Computed values

[PBEsol+DMFT] NiBaSe3 (space group P63/mmc): largest persistent d-electron local moment in the paramagnet = 0.093 Bohr magnetons, maximum instantaneous local moment of a d shell = 0.992 Bohr magnetons, quasiparticle mass renormalization = 1.070
[PBEsol+DMFT] Co2LaB2 (space group I4/mmm): largest persistent d-electron local moment in the paramagnet = 0.045 Bohr magnetons, maximum instantaneous local moment of a d shell = 1.416 Bohr magnetons, quasiparticle mass renormalization = 1.149